formula, space group, case, theory, remark, result
Sc8CS4, R-3m, "neutral S vacancy (site 2 of 2), 26-atom cell", r²SCAN, -, electronic DOS in a window of about ±0.4 eV centered on the Fermi energy 0.654 states/eV per atom
Ta₃In₂Se₆(101̄1), "R32, no. 155", 10.1 Å film, PBEsol, -, surface formation energy 1.01 J/m2
InGaSeTe, "P3m1, no. 156", "neutral point defect Ga_In (site 3 of 3), 36-atom cell, from the pure elements", HSE06+D3(BJ), doubtful: it includes the strain energy of another functional's geometry, E_form -0.01 eV
Ba₂MgSn₆, "P3̄m1, no. 164", -, HSE06, doubtful: it includes the strain energy of another functional's geometry, E_form -0.45 eV atom⁻¹
barium chromate(V), "R3̄m, no. 166", "point defect Fe_Cr, 1 in 4", PBEsol, -, lattice constant a 5.689 Å; c 21.20 Å; avg. dopant–NN distance (4 neighbors) 1.757 Å; ΔV_atom/V_atom 0.293 %
TaMo₂CrN₂, "P4mm, no. 99", "point defect S_N (next to 4 Cr, 1 Mo and 1 Ta), 1 in 8", PBEsol, -, ΔE_sub 1.35 eV
Pt₃In, "C2/m, no. 12", "neutral point defect Hᵢ, 32-atom cell, In-rich", r²SCAN, -, E_form 0.40 eV
silicon monotelluride, "Cmc2₁, no. 36", "two-dimensional structure, 2 layers", HSE06+D3, -, mean nearest-neighbour (NN) spacing 2.445 Å; vertical distance between the top and bottom atoms 11.98 Å; average layer spacing d_avg 7.535 Å
Ba₄S₃O, "P4̄3m, no. 215", -, MACE-MPA-0 (machine-learned potential), -, vt (polycrystal) 1.546 km s⁻¹; Debye temperature (elastic) 153.5 K
RbVN₂, "Fd3̄m, no. 227", -, r2SCAN+D3(BJ), -, birefringence Δn (ne − no) 0.000
Nb₅Mo₄Co(110), "P4/mmm, no. 123", 6.8 Å film, PBEsol, -, electron work function 4.67 eV
Cd2HgSSe2, Cmc21, -, r2SCAN+D3(BJ)-ATM, -, harmonic mean of the directional hole effective masses 0.234 m0